First-principles data

USe2I2 in P-1 | HSE06 | computed energy gap: 2.2 eV
Cs8Bi2S in Immm | r²SCAN+rVV10 | computed energy gap: 0.6 eV
Y2Rh5ZnGe2 in P4/mbm | r2SCAN | computed energy gap: 0.0 eV
Co2VO3(PO4) in Cm | HSE06 | computed energy gap: 3.1 eV
YbSe2 in P4/nmm | HSE06 | computed energy gap: 0.0 eV
PbSn3S6 in P21/m | r²SCAN+rVV10 | computed energy gap: 0.4 eV
LiSr3RhO6 in R-3c | HSE06 | computed energy gap: 1.2 eV
Ru2GeP in P21/c | HSE06 | computed energy gap: 0.0 eV